Computed values

compound, space group, case, method, result
Ag2CuSbO4, P1, -, DFT-r2SCAN, V/N 15 Å³ per atom
ZnAlAsSe, Pmm2, -, DFT-r2SCAN, bulk modulus K 68 GPa
Al5Sb3Te3, Pmm2, -, DFT-r2SCAN, ε_elec from r2SCAN 8.43
orthorhombic ScTi2N2, "Immm, orthorhombic", (011) facet, DFT-r2SCAN, work function 3.7 eV